DFT (r2SCAN) gives monoclinic In$_{2}$GaAl$_{3}$As$_{4}$Sb$_{2}$ in Cm a cell volume per atom of 26.7 Å³/atom.

MACE-MPA-0 (machine-learned potential) gives rhombohedral Ti$_{3}$C$_{2}$ (titanium carbide) in R$\bar{3}$c an enthalpy of formation of -0.75 eV per atom.

PBEsol+DMFT gives monoclinic Sr$_{2}$CrNbO$_{6}$ (strontium chromium niobium oxide) in C2/m (4 GPa) (remark: not the ground state) a maximum dynamically screened moment of a d shell in the paramagnetic state of 2.868 μ_B and a largest instantaneous d-shell magnetic moment of 3.030 μ_B.

PET-OMAD-S (machine-learned potential) predicts that bcc Ta (biaxial ε$_{∥}$ = -1%, (111) plane) has a total energy per atom referenced to zero strain of 1.331 meV/atom and an avg. in-plane stress (+ = tension) of -1.290 GPa.

DFT (r2SCAN) gives tetragonal Lu-W-Mo compound Lu$_{2}$WMo in P4mm (using the Sc$_{2}$WMo cell parameters) a mean NN distance of 2.789 Å and a ⟨d⟩ from the Lu site to its 13 NNs of 3.187 Å.

DFT (PBEsol) gives tetragonal K$_{2}$MgSiS$_{4}$ in I$\bar{4}$2m a direction-averaged hole mass m$_{h}$ (harmonic mean) of 1.325 m_0, a Hill shear modulus of 15.71 GPa, a Young's modulus (Voigt–Reuss–Hill average) of 39.90 GPa, an elastic constant C$_{11}$ of 52.55 GPa and an elastic constant C$_{12}$ of 12.24 GPa.

DFT (r2SCAN) predicts that monoclinic WMoGe$_{4}$ (tungsten molybdenum germanide) in C2/m has a mean density of states in a window of roughly ±0.2 eV centred on E$_{F}$ of 0.181 states/eV per atom.

MACE-MPA-0 (machine-learned potential) gives AlGeTe2 in R-3m (on the lattice of InGeTe2) a lowest ω$_{opt}$(Γ) (< 0 if imaginary) of -103.4 cm^-1.

HSE06+D3(BJ) gives monoclinic HfPt$_{2}$S$_{3}$Se$_{3}$ in Cm an electron effective mass m* of 0.41 m_0.

HSE06+D3(BJ) gives rhombohedral TiSnPtS$_{6}$ (titanium tin platinum sulfide) in R3 (8 GPa) a computed lowest direct bandgap of 0.884 eV.

hybrid DFT (HSE06) gives tetragonal HfZn$_{2}$Si (hafnium zinc silicide) in P4/mmm (remark: without LO-TO splitting) a top zone-centre optical mode of 305 cm^-1.

hybrid DFT (HSE06) gives orthorhombic CdPbSnS$_{3}$ (cadmium lead tin sulfide) in Pmn2$_{1}$ an enthalpy of formation of -0.53 eV per atom.

MACE-MPA-0 (machine-learned potential) gives orthorhombic Ba$_{2}$CdO$_{3}$ (barium cadmium oxide) in Immm a cell volume per atom of 19.0 Å³/atom.

hybrid DFT (HSE06) predicts that 10H-ZnS (+1.5% biaxial strain in (11$\bar{2}$0), no Poisson relaxation) has a computed lowest direct bandgap of 3.204 eV. Measurements on unstrained ZnS (zincblende, F-43m) find a band gap of 3.54 eV (300 K, direct).

DFT (r2SCAN) gives monoclinic Pt-Au compound PtAu$_{2}$ in C2/m (+1.2% uniaxial deformation along [100]) a cell volume per atom of 16.7 Å³/atom.

DFT (r2SCAN) predicts that orthorhombic Hf$_{4}$N$_{4}$SO in Cmmm (remark: doubtful) has an electron effective mass m* of 0.36 m_0.

PBEsol+D3 predicts that MgZn2S3 in P3m1 (at 2 GPa) has a cell volume per atom of 19.3 Å³/atom.

hybrid DFT (HSE06) predicts that BeHgZn2S4 in #160 has a cell volume per atom of 19.9 Å³/atom.

LDA+SOC predicts that tetragonal Au-Ag-Al compound Au$_{2}$Ag$_{2}$Al in I4/mmm (using the Pd$_{2}$Ag$_{2}$Al cell parameters) has a mean density of states in a window of roughly ±0.2 eV centred on E$_{F}$ of 0.266 states/eV per atom.

DFT (PBEsol) gives orthorhombic WTiO$_{4}$ (tungsten titanium oxide) in Imm2 a mean density of states in a window of roughly ±0.2 eV centred on E$_{F}$ of 0.292 states/eV per atom, a Hill shear modulus of 32.61 GPa, a Young's modulus (Voigt–Reuss–Hill average) of 87.06 GPa, a Poisson's ratio (Voigt–Reuss–Hill average) of 0.335, a polycrystalline longitudinal sound velocity of 5.077 km/s and a S-wave velocity of the polycrystalline material of 2.528 km/s.

DFT (r2SCAN) predicts that tetragonal Ga$_{3}$AlAs$_{4}$ (gallium aluminum arsenide) in P$\bar{4}$m2 has a computed electronic band gap of 1.29 eV. Measurements on Ga0.75Al0.25As (alloy, F-43m) find a band gap of 1.81 eV (film, 300 K, direct, reflectivity).

SG4 predicts that orthorhombic InAl$_{3}$P$_{3}$Sb in Pmm2 (remark: without LO-TO splitting) has a top zone-centre optical mode of 419 cm^-1.

SOGGA predicts that orthorhombic Ti-Zn-Pt compound Ti$_{4}$ZnPt in Cmmm has a mean density of states in a window of roughly ±0.4 eV centred on E$_{F}$ of 0.861 states/eV per atom and an energy of mixing ΔE$_{mix}$ (reference states: Ti$_{2}$Pt and Ti$_{2}$Zn, both in space group I4/mmm) of 6.136 meV/atom.

hybrid DFT (HSE06) gives tetragonal Mo$_{8}$Al$_{3}$B (molybdenum aluminum boride) in P422 a computed electronic band gap of 0.00 eV.

DFT (PBEsol) gives tetragonal EuC$_{2}$ (europium carbide) in I4/mmm (+3% biaxial strain in (001), no Poisson relaxation) a mean NN distance of 1.707 Å, a min. Eu–1NN distance of 2.568 Å and a first-shell Eu bond distance (max.) of 2.847 Å.

hybrid DFT (HSE06) gives rhombohedral Ir$_{4}$Bi$_{4}$SeS$_{3}$ in R3 a highest Gamma-point phonon wavenumber of the calculated cell of 335.5 cm^-1 and an energy of mixing ΔE$_{mix}$ (reference states: IrBiSe and IrBiS, both in space group P213) of 8.013 meV/atom.

DFT (PBEsol) predicts that hexagonal Ru-Rh-Pt compound Ru$_{4}$RhPt in P$\bar{6}$m2 has an elastic constant C$_{33}$ of 593.7 GPa, an elastic constant C$_{44}$ of 112.8 GPa, a directionally averaged bare plasma frequency of 7.101 eV, an ω$_{p}$ (basal plane) of 7.550 eV, a c-axis unscreened plasma energy of 6.105 eV and a ρ × λ (directional average) of 5.321 10⁻¹⁶ Ω m².

DFT (PBEsol) predicts that tetragonal Al$_{4}$NPSbAs in I$\bar{4}$ (remark: doubtful) has an average ε$_{∞}$ of 11.00 and a long-wavelength refractive index n$_{∞}$ averaged over polarisation directions of 3.317.

MVS gives rhombohedral LiFe$_{2}$IO$_{6}$ in R3 a magnetic moment of 0.00 μB/atom.

DFT (PBEsol) gives cubic Co-Li-Sn compound Co$_{2}$LiSn in Fm$\bar{3}$m a mean density of states in a window of roughly ±0.2 eV centred on E$_{F}$ of 0.795 states/eV per atom, a ⟨v$_{F}$⟩ of 3.044 10⁵ m/s, a Hill shear modulus of 73.31 GPa, a Young's modulus (Voigt–Reuss–Hill average) of 187.8 GPa, an elastic constant C$_{11}$ of 203.3 GPa and an elastic constant C$_{12}$ of 112.2 GPa.

hybrid DFT (HSE06) gives monoclinic ScPt$_{2}$Si$_{2}$ (scandium platinum silicide) in C2/m a Debye characteristic temperature from elastic data of 344.4 K.

DFT-LDA predicts that rhombohedral Ag$_{2}$PbSnCl$_{6}$ (silver lead tin chloride) in R3 (remark: doubtful: it includes the strain energy of another functional's geometry) has an enthalpy of formation of -0.90 eV per atom.